When a sheet of YBr (P-3m1) (2 layers) is calculated with r²SCAN+D3(BJ), the cleaving energy is 0.2 J/m^2.
We ran PBE+D3(BJ) on a 2D form of HfTaSSe3 (Cm) (thickness of 2 layers) and found that its cleaving energy is 0.5 J/m^2.